| crystal | symmetry | system | theory | result |
|---|---|---|---|---|
| ZnGaPS | R3m | - | a search for surface states (r²SCAN) | calculated in-gap extent of unoccupied surface states below the bulk CBM 0.19 eV; calculated energy by which filled surface states extend into the bandgap 0.00 eV; calculated energy range of the band gap covered by surface states 0.19 eV |
| (110) Cu2HgSnTeS3 surface | Cm | - | r²SCAN | E_surf 0.3 J/m² |
| ZnMnS2 | P3m1 | - | r²SCAN+rVV10 | ECS flatness 1; largest {hkl} Wulff area fraction 31 %; mean surface energy of the equilibrium morphology 0.78 J/m² |
| (321) P4O6 surface | I-43m | - | r²SCAN+rVV10 | E_surf 0.1 J/m² |
| Y2Rh3Sn5 | Cmc21 | - | r²SCAN+rVV10 | shear modulus 46 GPa; Young's modulus (Y) 123 GPa |
| (112) HfZrIr surface | Pnma | - | r²SCAN | E_surf 2.0 J/m² |
| Sc | Fm-3m | - | r²SCAN+rVV10 | net magnetic moment μ 0.9 μ_B/atom |
| BiS2 | C2/m | (001) surface | r²SCAN+D3 | semi-local DFT ionization potential (IP) 5.16 eV; E_vac − E_CBM (semilocal DFT) 3.82 eV |
| MgP2 | Pna21 | - | HSEsol | volume 23 Å3/atom |
| Sr5Ta4O15 | P-3m1 | - | r²SCAN | depth of the electron polaron state below the conduction band minimum 0.98 eV; stabilization energy due to electron self-trapping 0.33 eV; energy level below the CBM of an electron self-trapped on Ta 0.98 eV |
| Ru2NbSi | Fm-3m | - | r²SCAN | calculated band gap 0.0 eV |
| Sc3In | Pm-3m | - | r²SCAN | mean E_vac for a set of vacancies 1.78 eV |
| Ba2Sr(PO4)2 | R-3m | - | DD-RSH-CAM | calculated band gap energy E_g from DD-RSH-CAM 9.27 eV |
| (001) Cu5V2O10 surface | P-1 | - | r²SCAN+U+rVV10 | E_surf 0.6 J/m² |
| La5O2NS4 | C2/m | - | r²SCAN | net magnetic moment μ 0.0 μ_B/atom |
| HgSb2 | I4122 | - | r²SCAN+rVV10 | net magnetic moment μ 0.0 μ_B/atom |
| Ti2ZnN | Cmcm | - | r²SCAN | net magnetic moment μ 0.0 μ_B/atom |
| Rb3In2Bi3 | Cmcm | - | r²SCAN+rVV10 | B_0 19 GPa |
| C6H5ON2Cl | P21/c | - | r²SCAN+rVV10 | B_0 15 GPa |
| (103) Ba16Cu32O31Se surface | Imm2 | - | r²SCAN | E_surf 0.7 J/m² |
| (11-20) Pd6Al surface | R-3m | - | r²SCAN+rVV10 | vacuum work function 5.0 eV |
| TlCu3S2 | C2/m | - | HSE06 | calculated band gap 1.2 eV |
| Sr2AgO2Cl | R-3m | - | r²SCAN | formation energy -2.3 eV/atom |
| (311) Sr6PbO8 surface | Fm-3m | - | r²SCAN | E_surf 1.1 J/m² |
| Y(SeO3)F | P21/c | - | r²SCAN+rVV10 | volume 13 Å3/atom |
| Rh2Si | Pnma | (013) surface | r²SCAN | vacuum work function 4.8 eV |
| BaGa(BO3)F2 | P63/m | - | HSE06 | calculated minimum direct band gap 7.55 eV |
| Hf5Sb3 | Pnma | - | r²SCAN+rVV10 | density 12.05 g/cm^3; formation energy ΔE_cp relative to the most competing phases 22 meV per atom; cohesive energy per atom 5.79 eV/atom; Fermi-level density of states 0.62 per eV per atom |
| β-NiC2O4 | - | - | r²SCAN+rVV10 | largest atomic magnetic moment 1.65 μ_B; net magnetization 0.00 T; energetic preference for ferromagnetism over the lowest-lying alternative ordering -30 meV per magnetic atom |
| M'-type TbTaO4 | - | - | r²SCAN | self-trapped hole level depth 1.83 eV; hole self-trapping energy 0.49 eV |
| Cs3AgTe2 | R-3c | - | G0W0 with spin-orbit coupling | calculated band gap 3.4 eV |
| PbGa2O5 | Cmcm | - | HSE06 | calculated band gap 2.4 eV |